Simulation summary

## amorphous HfO₂ surface with 6.7 F atoms per nm², MoO2Cl2 adsorbed on a full inhibitor layer of (dimethylamino)trimethylsilane (bound by SiMe3(NMe2) + F* → C2H6N* + SiC3H9F; 2.5 per nm²), less one molecule per cell,, in-plane cell area 1.19 nm²
transition-state theory on optB88-vdW//r2SCAN+rVV10 results
remark: not checked against measurements; one patch of a glass that a learned potential made; the slab has a lower form; with estimated vibrations
Arrhenius parameter Ea of molecular desorption at 400 °C: 1.20 eV
base-10 logarithm of the rate constant for desorption of the intact molecule in s⁻¹ at 250 °C: 6.5
base-10 logarithm of the rate constant for desorption of the intact molecule in s⁻¹ at 400 °C: 9.1
base-10 logarithm of the rate constant for desorption of the intact molecule in s⁻¹ at 550 °C: 10.7

## clean W(110), (cyclopentadienyl)tris(dimethylamido)zirconium adsorbed on a full inhibitor layer of (dimethylamino)trimethylsilane (bound by SiMe3(NMe2) → SiC5H14N* + ½ H2; 2.0 per nm²), in-plane cell area 1.48 nm²
transition-state theory on r2SCAN+rVV10 results
remark: not checked against measurements; with estimated vibrations
Arrhenius parameter Ea of molecular desorption at 250 °C: 0.66 eV
log10 of the desorption prefactor of the molecularly adsorbed species in s⁻¹ at 250 °C: 19.0
base-10 logarithm of the rate constant for desorption of the intact molecule in s⁻¹ at 150 °C: 11.2
base-10 logarithm of the rate constant for desorption of the intact molecule in s⁻¹ at 250 °C: 12.7

## product state of O-H* + Ru(EtCp)(dmpd) → O-Ru(EtCp)* + Hdmpd on a-Ta₂O₅ at 4.7 OH nm⁻², H2 adsorbed, in-plane cell area 1.27 nm²
transition-state theory on optB88-vdW//r2SCAN+rVV10 results
remark: not checked against measurements; a bond of the adsorbed molecule is much longer than in the gas; one patch of a glass that a learned potential made; the precursor's own reaction is doubtful; the slab has a lower form
Arrhenius parameter Ea of molecular desorption at 250 °C: 0.29 eV
base-10 logarithm of the rate constant for desorption of the intact molecule in s⁻¹ at 150 °C: 12.0
base-10 logarithm of the rate constant for desorption of the intact molecule in s⁻¹ at 250 °C: 12.7

## bare Ru(0001), bis(cyclopentadienyl)dimethylhafnium adsorbed on a full inhibitor layer of 3-hexyne (bound by hexyne → C6H9* + ½ H2; 3.2 per nm²), 1.57 nm² cell
transition-state theory on optB88-vdW//r2SCAN+rVV10 results
remark: not checked against measurements; with estimated vibrations
Arrhenius parameter Ea of molecular desorption at 250 °C: 0.70 eV
base-10 logarithm of the rate constant for desorption of the intact molecule in s⁻¹ at 150 °C: 9.4
base-10 logarithm of the rate constant for desorption of the intact molecule in s⁻¹ at 250 °C: 11.0
base-10 logarithm of the rate constant for desorption of the intact molecule in s⁻¹ at 350 °C: 12.1

## bare TiN(100), MoCl5 adsorbed on a full inhibitor layer of benzoic acid (bound by PhCOOH → C7H5O2* + ½ H2; 5.6 per nm²), less one molecule per cell,, 1.78 nm² cell
transition-state theory on rev-vdW-DF2//r2SCAN+rVV10 results
remark: not checked against measurements; each molecule is taken to wait as the bound ion; the adsorbed precursor is ionized, so this holds only at about one per cell; with estimated vibrations
Arrhenius parameter Ea of molecular desorption at 400 °C: 1.45 eV
base-10 logarithm of the rate constant for desorption of the intact molecule in s⁻¹ at 250 °C: 2.9
base-10 logarithm of the rate constant for desorption of the intact molecule in s⁻¹ at 400 °C: 6.0
base-10 logarithm of the rate constant for desorption of the intact molecule in s⁻¹ at 550 °C: 8.0

## amorphous SiO₂ with 4.1 OH per 100 Å² of surface, (1,3-cyclohexadiene)(methylcyclopentadienyl)iridium adsorbed, in-plane cell area 1.45 nm²
transition-state theory on optB88-vdW//r2SCAN+rVV10 results
remark: not checked against measurements; one patch of a glass that a learned potential made; the slab has a lower form
Arrhenius parameter Ea of molecular desorption at 250 °C: 1.17 eV
base-10 logarithm of the rate constant for desorption of the intact molecule in s⁻¹ at 150 °C: 4.0
base-10 logarithm of the rate constant for desorption of the intact molecule in s⁻¹ at 250 °C: 6.7
base-10 logarithm of the rate constant for desorption of the intact molecule in s⁻¹ at 350 °C: 8.5
base-10 logarithm of the rate constant for desorption of the intact molecule in s⁻¹ at 450 °C: 9.8

## bare Cu(111), bis(hexafluoroacetylacetonato)copper adsorbed on a full inhibitor layer of butanethiol (bound by BuSH → C4H9S* + ½ H2; 6.1 per nm²), less one molecule per cell,, 1.48 nm² cell
transition-state theory on r2SCAN+rVV10 results
remark: not checked against measurements; the adsorbed precursor is ionized, so this holds only at about one per cell; with estimated vibrations
Arrhenius parameter Ea of molecular desorption at 250 °C: 1.04 eV
log10 of the desorption prefactor of the molecularly adsorbed species in s⁻¹ at 250 °C: 18.8
base-10 logarithm of the rate constant for desorption of the intact molecule in s⁻¹ at 150 °C: 6.4
base-10 logarithm of the rate constant for desorption of the intact molecule in s⁻¹ at 250 °C: 8.8
base-10 logarithm of the rate constant for desorption of the intact molecule in s⁻¹ at 350 °C: 10.4

## clean Mo(110), AlCl3 adsorbed on a full inhibitor layer of butanethiol (bound by BuSH → C4H9S* + ½ H2; 5.9 per nm²), in-plane cell area 1.54 nm²
transition-state theory on r2SCAN+rVV10 results
remark: not checked against measurements; with estimated vibrations
Arrhenius parameter Ea of molecular desorption at 250 °C: 0.41 eV
log10 of the desorption prefactor of the molecularly adsorbed species in s⁻¹ at 250 °C: 16.1
base-10 logarithm of the rate constant for desorption of the intact molecule in s⁻¹ at 150 °C: 11.2
base-10 logarithm of the rate constant for desorption of the intact molecule in s⁻¹ at 250 °C: 12.1
base-10 logarithm of the rate constant for desorption of the intact molecule in s⁻¹ at 350 °C: 12.7